Calculated properties

| Crystal | Symmetry | Case | Theory | Result |
|---|---|---|---|---|
| AgMo | P-6m2, no. 187 | - | MACE-MPA-0 (machine-learned potential) | minimum optical phonon frequency ω_min at the Γ point (imaginary modes negative) 68.73 1/cm |
| Se | P3121 | +1% uniaxial strain along [0001] | optB88-vdW | minimum optical phonon frequency ω_min at the Γ point (imaginary modes negative) 115.0 1/cm |
| zinc-blende InP | F-43m | +1.6% uniaxial strain along [001] | PET-OMat-S+D3(BJ) (machine-learned potential) | minimum optical phonon frequency ω_min at the Γ point (imaginary modes negative) 293.4 1/cm |
| GaAlAsSb | P3m1 | -0.8% uniaxial strain along [0001] | PET-OMAD-S (machine-learned potential) | minimum optical phonon frequency ω_min at the Γ point (imaginary modes negative) 51.91 1/cm |
| tetradymite-type Sb2SeTe2 | - | (0001)-plane biaxial strain: -2% | LDA | minimum optical phonon frequency ω_min at the Γ point (imaginary modes negative) 50.72 1/cm |
| FeCu | P-6m2, no. 187 | - | SevenNet-0 (machine-learned potential) | minimum optical phonon frequency ω_min at the Γ point (imaginary modes negative) 102.8 1/cm |
| MoSnTeO8 | P3m1, no. 156 | - | PBE+D3(BJ) | minimum optical phonon frequency ω_min at the Γ point (imaginary modes negative) -93.21 1/cm; mean electronic dielectric constant ε∞ 3.718 |
| KPbAs | P42/mmc | - | SevenNet-0 (machine-learned potential) | minimum optical phonon frequency ω_min at the Γ point (imaginary modes negative) -109.2 1/cm |